First-principles data

When a Zr_Ti center in h-Al2Ti (site fraction 1/12) is calculated with PBEsol, the electronic density of states near the Fermi level (within about 0.4 eV) is 0.477 states/eV per atom. When orthorhombic AlTa5Si2 [No. 69] is calculated with PBEsol, the electronic density of states near the Fermi level (within about 0.4 eV) is 0.294 states/eV per atom. When NbV3Mo2Si2 [Pmm2] is calculated with PBEsol, the electronic density of states near the Fermi level (within about 0.4 eV) is 0.780 states/eV per atom, the modulus of rigidity (Hill average) is 122.4 GPa, the aggregate Young's modulus Y (VRH) is 311.0 GPa, the frequency of the highest optical mode at Γ in the computed cell is 356.3 cm⁻¹, the ΔH_mix relative to V2MoSi (P42/mmc) and Nb2MoSi (P42/mmc) is 17.27 meV atom⁻¹ and the VRH Poisson's ratio is 0.271. We ran HSE06 on tetragonal SnZn4Ag3Sr2 [No. 115] and found that its electronic density of states near the Fermi level (within about 0.4 eV) is 0.389 states/eV per atom. We ran BEEF-vdW on Zn substituting for Ga in Ni2AuGa [P4/mmm] (1 in 8) (remark: doubtful: the average over energy may be far from the value at the Fermi level itself, and can even change the other way) and found that its electronic density of states near the Fermi level (within about 0.4 eV) is 0.732 states/eV per atom. We ran HISS on an Au_Fe center (site 1 of 2) in hexagonal Ni2Fe [No. 189] (site fraction 1/9) (remark: doubtful: the cell isn't fully relaxed) and found that its electronic density of states near the Fermi level (within about 0.4 eV) is 0.277 states/eV per atom, its degree of spin polarisation around E_F is -17.49 %, its total spin moment m_s of the cell is 41.53 Bohr magnetons and its maximum atom-resolved spin moment is 3.427 Bohr magnetons. We ran PBEsol on a Cd_Ni center (4-fold site) in rhombohedral Ni2Co3CuS8 [No. 160] (site fraction 1/4) and found that its electronic density of states near the Fermi level (within about 0.4 eV) is 0.430 states/eV per atom. We ran MS-B86bl on tetragonal NiZnAu12Nb2 [No. 139] and found that its electronic density of states near the Fermi level (within about 0.4 eV) is 0.943 states/eV per atom. When a neutral F_i center in rhombohedral Sc4C2F [No. 166] (simulation box of 28 atoms) is calculated with r2SCAN (remark: doubtful: the cells may differ in a second way, such as a distortion that only some of them made, so their differences needn't come from the stated change), the electronic density of states near the Fermi level (within about 0.4 eV) is 0.384 states/eV per atom. We ran PBEsol on a Sb_Cr center in L12 Pt3Cr [No. 221] (site fraction 1/8) and found that its electronic density of states near the Fermi level (within about 0.4 eV) is 1.062 states/eV per atom, its degree of spin polarisation around E_F is 57.76 % and its maximum atom-resolved spin moment is 2.844 Bohr magnetons. We ran optPBE-vdW on a neutral Ni_Ge center in rhombohedral NiSr2Ge [No. 160] (simulation box of 28 atoms) and found that its electronic density of states near the Fermi level (within about 0.4 eV) is 0.875 states/eV per atom. When WRh3 [P63/mmc] is calculated with TM, the electronic density of states near the Fermi level (within about 0.4 eV) is 0.710 states/eV per atom.